Computed values

r2SCAN+rVV10 predicts that the reaction O-SiH2(NEt2)* → O-SiH2(NHEt)* + CH2=CH2 (alkene elimination; following O-H* + SiH2(NEt2)2 → O-SiH2(NEt2)* + HNEt2; the grafted Si is bonded to one O of the surface) on amorphous SiO2 with 4.1×10¹⁴ OH/cm² (surface cell area 1.45 nm²) (remark: one patch of a glass that a learned potential made) has a O-H distance at the transition state (a bond that the reaction forms) of 1.25 Å, a N-H distance at the transition state (a bond that the reaction forms) of 1.02 Å, a N-C distance at the transition state (a bond that the reaction breaks) of 2.12 Å, a C-H distance at the transition state (a bond that the reaction breaks) of 1.35 Å, a O-H distance at the transition state (a bond that the reaction breaks) of 1.91 Å and a lower bound on the transition state's imaginary frequency of 996 cm-1. r2SCAN+rVV10 gives the reaction Hacac → acac* + H* (by O-H scission; Hacac = acetylacetone (enol)) on bare Co(0001) surface (0.84 nm² surface unit cell) a O-H distance at the transition state (a bond that the reaction breaks) of 1.36 Å and a lower bound on the transition state's imaginary frequency of 1309 cm-1. r2SCAN+rVV10 predicts that the reaction CF3COOH → O2CCF3* + H* on bare Ru(0001) surface (1.01 nm² surface unit cell) has a O-H distance at the transition state (a bond that the reaction breaks) of 1.38 Å, a lower bound on the transition state's imaginary frequency of 997 cm-1 and a zero-point correction to the transition-state energy (relative to the separated reactants) of -0.22 eV. r2SCAN+rVV10 predicts that the reaction nPrCOOH → C4H7O2* + H* (by O-H scission; nPrCOOH = butanoic acid) on bare Cu(111) surface (0.88 nm² surface unit cell) has a O-H distance at the transition state (a bond that the reaction breaks) of 1.47 Å, a lower bound on the transition state's imaginary frequency of 1067 cm-1 and a zero-point correction to the transition-state energy (relative to the separated reactants) of -0.22 eV.